Calculated properties

Crystal & Space group & System & Method & Result \\
\hline
CoCu & P3m1 & Ni$_{\mathrm{Cu}}$ (site 4 of 4), 25% Ni doping & PBEsol & density of states within about 0.4 eV of the Fermi level 0.865 states/eV per atom; spin polarisation near the Fermi level -46.08 %; net spin moment of the cell 6.564 μB; largest spin moment on one atom 1.680 μB \\
ordered In$_{0.5}$Al$_{0.5}$As$_{0.25}$Sb$_{0.75}$ & Pm & V$_{\mathrm{In}}^{×}$ (next to 4 Sb), calculated in a cell of 32 atoms & HSE06 & calculated gap between filled and empty levels 0.000 eV; net spin moment of the cell 1 μB; largest spin moment on one atom 0.332 μB \\